Simulation summary

compound	system	method	remark	s-projected atomic spin population (PAW sphere) [electrons]	p-projected spin density integrated over the atomic PAW sphere [electrons]	d contribution to the atomic spin moment inside the PAW sphere [electrons]
low-density amorphous InGaZnO4 (5.53 g/cm³)	Zn atom (neighbours O at 1.91, 1.93, 2.07 and 2.08 Å; nearest metal Ga at 2.81 Å; 3.98 Å from the defect) at interstitial H (charge 0; as H on metal; nearest metals Zn at 1.7 Å, In at 2.4 Å, Zn at 2.7 Å, Zn at 3.0 Å and Zn at 3.8 Å)	r2SCAN	a learned potential made the glass; the structure isn't a minimum in HSE06; this form is never the stable one in HSE06	0.002	0.003	0.006